* F-covered Au(100) at a coverage of 17.8 F atoms/nm², starting from the clean surface, removal of one surface atom as AuF3(g), lateral cell area of 1.34 nm²: r2SCAN+rVV10 (remark: not checked against measurements; a rebuilt layer, which a real surface needn't reach; an upper bound) removal energy (at the easiest site found, with any ligands taken from the surface) 2.78 eV
* amorphous SnO$_2$ network, reaction Sn-O + NH3 → Sn-NH2 + H-O of one molecule with one Sn-O bond, single typical site: bond length 2.07 Å, Sn under attack with 5 O neighbors, departing O with 3 Sn neighbors and angles to the bond of 113° and 128°: r2SCAN on r2SCAN+rVV10 geometries (remark: not checked against measurements; a learned potential made the glass; other bonds change too; the search is unsure in glasses with a metal; includes a lasting rearrangement of the glass) energy of the molecule beside the bond before it reacts (relative to the free gas and the empty glass) 2.00 eV
* anatase TiO$_2$ [#141], molybdenum-for-titanium substitution, atoms exchanged with reservoirs of the pure elements: HSE06 (remark: a hybrid suits this metal reservoir poorly; not checked against measurements) formation energy with Fermi level at valence band top (charge +2) -1.51 eV, formation energy with Fermi level at valence band top (charge +1) 1.30 eV
* HfSi$_2$ [#63], C49 structure, axes c < a < b, in tension along [001], other stresses relaxed: r2SCAN (remark: past the first instability in r2SCAN) transverse strain (along [100], at 12.5% tensile strain) -2.8 %, transverse strain (along [100], at 15% tensile strain) -3.2 %, transverse strain (along [100], at 17.5% tensile strain) -3.6 %, transverse strain (along [100], at 20% tensile strain) -4.3 %, transverse strain (along [100], at 22.5% tensile strain) -4.8 %, transverse strain (along [100], at 25% tensile strain) -5.8 %
* wurtzite Al$_{0.75}$Y$_{0.25}$N(0001) sandwiched between short-circuited Zr-terminated ZrB$_2$(0001) electrodes, film thickness: 8 cation planes, alloy order: zigzag minority-cation chains, electrodes: AlB$_2$-type ZrB$_2$ strained to the film, interfaces: abrupt, single domain: r2SCAN+rVV10 (remark: not checked against measurements; the electrode is strained by up to 5.6%; carriers spilled into the film in r2SCAN+rVV10, so barriers and fields reflect a pinned band edge, not the interface) out-of-plane electric field in the film (negative if it opposes the polarization) 12.6 MV/cm
* α-cristobalite SiO2(101) with 4.9 single silanols per nm², band of the bend of OH bonded to Si (one mode per cell) at the reacting site before the step Hf-O-H* + InMe3 → Hf-O-InMe2* + CH4 (earlier: HfCl4 binds at O-H and loses Cl as HCl, then H2O replaces the grafted group's Cl with OH, releasing HCl (three times)), 1.6 nm² cell: PBEsol (remark: not checked against measurements; rough, from few k-points) infrared intensity (per cell, summed over both in-plane directions) 41 km/mol
* wurtzite GaN [#186], iron-for-gallium substitution adjacent to a phosphorus-for-nitrogen substitution, charge +1, spin 2, about C3v symmetry, nucleus: Ga with 4 N at 1.92 to 1.98 Å, 2.91 Å from the atom with the most spin, mean of 3 alike: HSE06 (remark: may be spin-contaminated; the isotropic part lacks core polarization) isotropic ⁶⁹Ga hyperfine coupling a 7.07 MHz, axial ⁶⁹Ga hyperfine coupling b (A∥ = a + 2b) 0.81 MHz
* reconstructed β-Si$_3$N$_4$(0001) without any termination, one impact of a neutral 25 eV Ar atom, normal incidence, aimed 0.1 Å from the highest Si atom, along a line passing 0.10 Å from Si 0.6 Å below the top and 1.66 Å from N at the top, slab at 0 K, depths measured down from the host's highest atom, negative above it: r2SCAN molecular dynamics (remark: one trajectory, not a mean) depth of the projectile (at 1.2 fs) -3.17 Å, depth of the projectile (at 7.1 fs) -2.52 Å, depth of the projectile (at 13 fs) -1.87 Å, depth of the projectile (at 19.2 fs) -1.23 Å, depth of the projectile (at 25.2 fs) -0.74 Å, depth of the projectile (at 31.8 fs) -0.59 Å
* hydroxylated wz-ZnO(0001) (5.6 μ-OH nm⁻²), surface O atom (bonded to H and 2 Zn; accepting an H bond from O; 0.2 Å above the adsorbate-free surface's top heavy atom) beside the adsorbed product of the step O-H* + In(NMe2)3 → O-In(NMe2)2* + HNMe2, adsorbed at an areal density of 0.92/nm²: r2SCAN on r2SCAN+rVV10 geometries (remark: the slab has an unscreened polarization field; the product may have lower forms) Bader charge of O (ground state) -1.28 e
* the aqueous conversion of [TiO(C3H3O4)(H2O)3]⁺ (distorted octahedral, singlet, ligand bound by 2 carboxyl O, protonated at carboxyl O) to [Ti(C3H2O4)(OH)(H2O)3]⁺ (octahedral, singlet, ligand bound by 2 carboxyl O), balanced by liquid water; ligand, in any protonation state: malonate: LC-ωPBE-D3(BJ)/SMD//B3LYP-D4 with no outer waters (remark: not checked against measurements) standard Gibbs energy change at 25 °C 12.5 kJ/mol
* AlEt3 adsorbed on bare AlN(10-10), coverage 1.08 per nm², reacted: split into AlC4H10 (on Al and N) and C2H5 (on Al), 1 Al-C bond opened: r2SCAN+rVV10 (remark: not checked against measurements; counts from the monomer, though the vapour can be largely dimers; other products may be lower) reactive adsorption energy from the gas (negative if exothermic) -4.03 eV
* B diffusion along the Σ5(310)[001] symmetric tilt GB in bcc Mo: RPBE (remark: the same calculation in r2SCAN missed its lab check) activation energy including any defect formation (along [001]) 2.03 eV, activation energy including any defect formation (along [1-30]) 2.03 eV, activation energy in the easiest direction minus the bulk's 0.83 eV, activation energy in the easiest direction minus the bulk's, plus the segregation energy -2.30 eV
* non-crystalline Ga-Zn oxide of metal composition Ga:Zn = 5:1, O atom (bonded to 3 Ga; 3.83 Å from the defect) at interstitial H (charge -1; as H on metal; nearest metals Ga at 1.5 Å, Zn at 2.2 Å, Ga at 2.7 Å, Ga at 3.0 Å and Ga at 3.3 Å): r2SCAN (remark: such values missed their lab check; a learned potential made the glass; usually not the lowest form at this charge; includes a lasting rearrangement of the glass) quadrupole coupling C_Q of ¹⁷O 5.49 MHz, field-gradient asymmetry η 0.38
* ScAl [#221], copper diffusing by the vacancy mechanism, occupying the Al lattice site, associated with a missing Al atom: optB86b-vdW on r2SCAN geometries (remark: not checked against measurements) solute-vacancy binding energy (positive if they attract) -0.05 eV
* Ge(111), with one H on each top Ge atom, surface Ge atom (bonded to 3 Ge, and to Hf of the adsorbate; 0.3 Å above the adsorbate-free surface's top heavy atom) beside the adsorbed product of the step Ge-H* + Hf(NMe2)4 → Ge-Hf(NMe2)3* + HNMe2, coverage 0.80 per nm²: r2SCAN+rVV10 (remark: the product may have lower forms) shortest bond length Ge-Ge 2.46 Å, longest bond length Ge-Ge 2.47 Å, bond length Ge-Hf (to the adsorbate) 2.80 Å
* gaseous Hf(OMe)2(OSiMe3), name: dimethoxo(trimethylsiloxo)hafnium: ωB97M-V//ωB97X-D3(BJ) (remark: not checked against measurements) adiabatic electron affinity 0.46 eV
* S substituting for Cu at the coincidence interface of Al-terminated θ-CuAl$_2$(001) with Ta-terminated WC-type TaN(0001), solute coverage 1 atom per 1.08 nm², 3:15 coincidence cell, 15° rotation, TaN strained 0.1% and -3.7%: RPBE (remark: the same calculation in r2SCAN missed its lab check; an idealized interface, with no sites tried inside the TaN; the fracture surfaces are metastable; may depend strongly on the coverage; the conductor would break within itself first) Rice-Wang change in the work of separation per solute atom (negative if embrittling) (solute on the CuAl2 fracture surface) -1.82 eV
* Ta on free-standing pristine 1L 1H-WSe$_2$ under +6% biaxial strain (tensile): rev-vdW-DF2 on r2SCAN+rVV10 geometries (remark: not checked against measurements) barrier to pass through the sheet from its deepest site 4.59 eV
* gaseous LaCl3(PMe3), name: trichloro(trimethylphosphine)lanthanum: ωB97M-V//ωB97X-D3(BJ) change in the cation's energy on relaxing from the neutral's geometry -1.43 eV, change in the anion's energy on relaxing from the neutral's geometry -0.53 eV
* clean Cu(100), ordered monolayer of the amine C10H6F17N (R-NH2 → RNH2*, R = 1H,1H,2H,2H-perfluorodecyl), Γ = 2.25 molecules nm⁻², 1/cell: rev-vdW-DF2 (remark: this kind of calculation missed its lab check; such changes were mostly too negative) change in work function on coating -0.98 eV
* amorphous oxide with a metal composition of In:Ga:Zn = 3:1:2, nearest metal to an H on metal at interstitial H (charge -1): r2SCAN (remark: such values missed their lab check; a learned potential made the glass; some sites aren't minima in HSE06; some sites include a lasting rearrangement of the glass; most sites probably have a lower form) size of the quadrupole coupling C_Q of ⁷¹Ga (mean over 5 sites where that is Ga) 17.6 MHz, size of the quadrupole coupling C_Q of ⁷¹Ga (lowest of 5 sites where that is Ga) 7.9 MHz, size of the quadrupole coupling C_Q of ⁷¹Ga (highest of 5 sites where that is Ga) 27.7 MHz, scatter (1σ) of the size of the quadrupole coupling C_Q of ⁷¹Ga (over 5 sites where that is Ga) 7.7 MHz
* individual silver atom adsorbed on the (111) surface of iridium under an equibiaxial compressive strain of 3%: transition-state theory on RPBE with r2SCAN+rVV10's prefactor (remark: not checked against measurements; only a scale, as the barrier is under 3 kT) rate per path of hopping in the easiest direction (25 °C) 7.5e+10 s⁻¹, rate per path of hopping in the easiest direction (100 °C) 1.3e+11 s⁻¹, rate per path of hopping in the easiest direction (250 °C) 2.5e+11 s⁻¹, rate per path of hopping in the easiest direction (400 °C) 3.6e+11 s⁻¹
* amorphous oxide with a metal composition of In:Ga:Zn = 1:3:6, O atom (bonded to 1 Ga and 2 Zn; 3.08 Å from the defect) at an O vacancy holding one H (charge +1; as H on metal; the missing O was bonded to 1 Ga and 3 Zn; nearest metals Zn at 1.8 Å, Zn at 1.8 Å, Zn at 2.7 Å, Zn at 2.9 Å and Ga at 2.9 Å): HSE06 on r2SCAN geometries (remark: such values missed their lab check; a learned potential made the glass; includes a lasting rearrangement of the glass) quadrupole coupling C_Q of ¹⁷O 5.35 MHz
* alpha-Al$_2$O$_3$, hafnium-for-aluminum substitution adjacent to hydrogen at an interstitial site, total spin moment of 0 μB in the +2 charge state and 1 μB in the +1 charge state, with a metastable structure in the +1 charge state: HISS (remark: one charge is never the lowest (negative U); the pair isn't bound at some charges; such values missed their lab check) vertical emission energy if radiative (electron capture at charge +2) 0.95 eV, vertical photoionization energy (electron release from charge +1) 3.34 eV, vertical emission energy if radiative (hole capture at charge +1) 6.11 eV, vertical photoionization energy (hole release from charge +2) 8.49 eV
* reaction Sc(N(CH3)2)3(g) + SiH3CH3(g) → ScSi(s) + 3 CH3NCH2(g) + 5/2 H2(g) + CH4(g): ωB97M-V with measured sublimation enthalpies and rev-vdW-DF2's formation energy of the solid (remark: this method missed its lab check) reaction enthalpy at 298 K 1.89 eV
* bilayer of GaSe-type GaInS2 (S-In-Ga-S from the bottom) on GaSe-type GaInS2 (S-Ga-In-S from the bottom) in AbbA CbbC stacking, stacking listed bottom to top, anions in uppercase: rev-vdW-DF2 (remark: not checked against measurements) valence band maximum relative to the vacuum above -6.072 eV, conduction band minimum relative to the vacuum above -4.678 eV
* 4H-polytype SiC(0001) with every topmost Si atom bearing one OH, ordered monolayer of the silanetriol C12H12O3Si (O-H* + R-Si(OH)3 → O-Si(OH)2R* + H2O, R = biphenyl-4-yl), Γ = 3.49 molecules nm⁻², 2/cell: rev-vdW-DF2 (remark: this kind of calculation missed its lab check; on the hexagonally stacked one of this polytype's two terraces; the silanes aren't cross-linked) monolayer thickness (from the uncoated surface's top atom to the molecules', not counting H) 8.5 Å
* reaction AlH(N(CH3)2)* → Al(N(CH3)2)* + H* on Al/Cu-terminated θ-CuAl2(101): r2SCAN+rVV10//rev-vdW-DF2 (remark: this method puts whole depositions too far uphill) reaction energy (each species adsorbed separately) -0.23 eV
* AlN, layered hexagonal, buckling suppressed by constraint, cation-site dopants Be (25%) and Si (25%), zero external stress, random alloy modelled by one Al$_{24}$Be$_{12}$Si$_{12}$N$_{48}$ SQS: PBEsol (remark: not checked against measurements) energy relative to the wurtzite phase 323.1 meV per formula unit
* reaction Sc(Me-amd)Cp2(g) + 3 AlH3(N(CH3)3)(g) → Al3Sc(s) + 30/11 CpH(g) + 24/11 N(CH3)3(g) + 31/11 HCN(g) + 89/11 H2(g), Me-amd: N,N'-dimethylacetamidinate: ωB97M-V with measured sublimation enthalpies and rev-vdW-DF2's formation energy of the solid (remark: this method missed its lab check) reaction enthalpy at 298 K 8.23 eV
* thermal ALD of RhAl on Al/Rh-terminated RhAl(110) from Rh(C2H4)2Cp, then Al(CH3CH(CH2)CH3)3, doses: 10 Pa for 2 s then 100 Pa for 10 s, with 5 s purges: a mean-field microkinetic model on rev-vdW-DF2 (worse than guessing on published processes) (remark: this model missed its lab check; the model has no sink for the precursor's carbon, so any that stays limits growth; by-products leave only because the model's crowding weakens their binding; the cycles deposit an excess of the co-reactant's metal, off the film's composition, with solid C favoured; the co-reactant alone keeps depositing its own metal; not yet steady) net Rh growth per cycle (300 °C) 0.20 atoms/nm²
* amorphous In-Zn oxide (In:Zn = 1:3), O atom (neighbours In at 2.03 Å (which has 6 O), In at 2.07 Å (5 O), In at 2.10 Å (6 O)), defect-free, quenched sample 7, 1 eV broadening, energy scale calibrated to ZnO's measured peak: LAK with a full core hole on r2SCAN geometries (remark: not checked against measurements; a learned potential made the glass) peak cross-section of the O K-edge absorption (1st of 4 peaks) 0.76 Mb, peak cross-section of the O K-edge absorption (2nd of 4 peaks) 0.97 Mb, peak cross-section of the O K-edge absorption (3rd of 4 peaks) 0.35 Mb, peak cross-section of the O K-edge absorption (4th of 4 peaks) 0.36 Mb